Au3Mn4RhSb4 (#215) by PBEsol+DMFT -> largest local d moment surviving at long times in the paramagnet 3.990 Bohr magnetons, maximum instantaneous local moment of a d shell 4.065 Bohr magnetons
Se4TeV (#12) by PBEsol+DMFT -> largest local d moment surviving at long times in the paramagnet 1.507 Bohr magnetons, maximum instantaneous local moment of a d shell 2.216 Bohr magnetons
Se4Ti5 (#87) by PBEsol+DMFT -> largest local d moment surviving at long times in the paramagnet 0.238 Bohr magnetons, maximum instantaneous local moment of a d shell 1.651 Bohr magnetons
CN2Ni (#63) by PBEsol+DMFT -> largest local d moment surviving at long times in the paramagnet 1.700 Bohr magnetons, maximum instantaneous local moment of a d shell 1.789 Bohr magnetons
Ge2Ru2Sm (#139) by PBEsol+DMFT -> largest local d moment surviving at long times in the paramagnet 0.060 Bohr magnetons, maximum instantaneous local moment of a d shell 1.465 Bohr magnetons, mass enhancement factor 1.107
CuFe3Sc2 (#194) by PBEsol+DMFT -> largest local d moment surviving at long times in the paramagnet 1.236 Bohr magnetons, maximum instantaneous local moment of a d shell 2.120 Bohr magnetons, mass enhancement factor 2.731
Ti3SiO (Cmcm) by PBEsol+DMFT -> largest local d moment surviving at long times in the paramagnet 0.110 Bohr magnetons, maximum instantaneous local moment of a d shell 1.614 Bohr magnetons
FeCo2PtN (P4/mmm), neutral Fe-on-Pt antisite, 30-atom cell by PBEsol+DMFT -> largest local d moment surviving at long times in the paramagnet 2.807 Bohr magnetons, maximum instantaneous local moment of a d shell 2.949 Bohr magnetons
Al3FeRh2(110) (#123), 4.1 Å thick by PBEsol+DMFT -> largest local d moment surviving at long times in the paramagnet 1.802 Bohr magnetons, maximum instantaneous local moment of a d shell 2.277 Bohr magnetons
Au9Hf2Mn (#123) by PBEsol+DMFT -> largest local d moment surviving at long times in the paramagnet 3.794 Bohr magnetons, maximum instantaneous local moment of a d shell 3.846 Bohr magnetons
delafossite AlCuO2 (#166), substitutional As on the Al site, substituted fraction x = 1/7 by PBEsol+DMFT -> largest local d moment surviving at long times in the paramagnet 0.004 Bohr magnetons, maximum instantaneous local moment of a d shell 0.367 Bohr magnetons
C2Ca2Ni(010) (#164), 4.4 Å thick by PBEsol+DMFT -> largest local d moment surviving at long times in the paramagnet 0.021 Bohr magnetons, maximum instantaneous local moment of a d shell 0.948 Bohr magnetons, mass enhancement factor 1.025